Computed values

A N-for-C substitution (site 2 of 2) in Lu4B3C4 (P2/m, no. 10) (site fraction 1/16) was studied in DFT-PBEsol, where its density of states within about 0.4 eV of the Fermi level equals 0.215 states/eV per atom.
Within DFT-HSE06, Mg2HgZnS4(11-20) surface (P3m1, no. 156) (film thickness 8.0 Å) is found to have an ionization potential of 6.69 eV.
YCo4Sn6 (I-42m, no. 121) was studied in DFT-PBEsol, where its bulk modulus equals 116 GPa.
Within DFT-PBEsol, a Fe-for-Ga substitution (next to 3 As and 1 P) in Ga3Al2P2As3 (C2, no. 5) (site fraction 1/9) (remark: doubtful: the moment doesn't fit the electron count, so bands are partly filled on this k-mesh) is found to have a calculated widest gap near the Fermi level of 0.349 eV and a calculated gap between filled and empty levels of 0.000 eV.